DFT results

Within r2SCAN+rVV10, F1 O27 S4 Tc1 Te7 (No. 1) is found to have a D<sub>calc</sub> of 4.52 g cm⁻³, an energy relative to the most stable decomposition products of 40 meV/atom and a cohesive energy per atom of 4.15 eV atom⁻¹. The (0001) surface plane of Cu3 In5 Sn1 (No. 156) (slab: large) was studied in r2SCAN, where its adsorption energy E<sub>ads</sub> of H at the r2SCAN level equals 0.05 eV. Within r2SCAN, Al5 Mo2 Si1 Ti1 (No. 5) is found to have a bulk modulus B of 139 GPa. Within r2SCAN, the (0001) surface plane of H1 N1 Th1 (No. 166) is found to have an IP of 4.32 eV. The (301) surface plane of zircon-type BiVO<sub>4</sub> was studied in r2SCAN, where its specific surface energy equals 0.45 J m⁻². The (100) surface plane of Ga3 Ni1 Sr1 (No. 107) (non-spin-polarized) was studied in r2SCAN, where its electron work function equals 3.71 eV. C4 Ga5 Ti8 (No. 187) was studied in r2SCAN, where its net magnetization equals 0.00 μ_B/atom. Fe3 Y1 (No. 166) was studied in r2SCAN, where its formation enthalpy equals 0.01 eV atom⁻¹. Ir8 Na7 O24 (No. 146) was studied in r2SCAN, where its bulk modulus B equals 81 GPa. Within r2SCAN, H3 N2 Sc3 (No. 166) is found to have a net magnetization of 0.00 μ_B/atom. Hf15 N14 O10 Sn1 (No. 1) was studied in r2SCAN, where its formation enthalpy equals -2.46 eV atom⁻¹. Within r2SCAN, C6 N22 Si6 Zr21 (No. 166) is found to have a G-modulus of 179 GPa and a Young's modulus E of 433 GPa.